Computed values

1. RuB2 (Pmmn), (100) surface, 11.4 Å film: r2SCAN E_vac − E_F 5.04 eV